CdCu7O8 (P3m1, #156), biaxially strained by -1.5% in the (0001) plane
functional: r2SCAN meta-GGA
density of states within about 0.4 eV of the Fermi level: 0.992 states/eV per atom
energy relative to the unstrained cell: 2.401 meV/atom
mean in-plane stress, positive in tension: -2.168 GPa

Mn4P3 (C2/m, #12)
functional: GGA-PBEsol
remark: doubtful: the run may have ended in a false, metastable or unconverged electronic or spin state
density of states within about 0.4 eV of the Fermi level: 0.925 states/eV per atom
spin polarisation near the Fermi level: -3.99 %
largest spin moment on one atom: 1.952 μB

Ni5Al6 (Immm), +2% biaxial strain in the (001) plane, other dimensions held
functional: GGA-PBEsol
density of states within about 0.4 eV of the Fermi level: 0.411 states/eV per atom
energy relative to the unstrained cell: 10.89 meV/atom
mean in-plane stress, positive in tension: 6.761 GPa

TaAl2 (Pnma, #62)
functional: HSE06 hybrid DFT
density of states within about 0.4 eV of the Fermi level: 0.307 states/eV per atom
energy relative to the P6422 structure: -245.7 meV/atom